Calculated properties

BaHgO$_2$ in #182 by HSE06 hybrid DFT => calculated E$_g$ (direct) 3.89 eV, calculated E$_g$^SOC 3.72 eV
RbSr$_3$Sn$_3$Cl$_{13}$ in #146 by HSEsol => calculated band-gap energy 4.46 eV
Gd$_3$In in #221 by DFT (PBE) => formation energy per atom -0.31 eV/atom
orthorhombic TaRbS3 in Pna2_1 by HSE06 hybrid DFT => calculated E$_g$ (direct) 2.03 eV
gallium niobate (GaNbO$_4$) in #12 by DD-r2SCANH with spin-orbit coupling => difference between the lowest direct and fundamental band gaps (E$_{dir}$ − E$_g$) in DD-r2SCANH 0.29 eV
BaB2O3F2 in P321 by HSE06 hybrid DFT => calculated band-gap energy 8.96 eV
NaCuAs$_2$O$_6$ in #146 by r2SCAN meta-GGA => formation energy per atom -1.30 eV/atom
ordered Mg$_{0.5}$Zn$_{0.5}$S in #122 by r2SCANh => calculated E$_g$ (direct) 4.02 eV, density 3.03 g/cm^3, decomposition energy (negative if stable) 26 meV per atom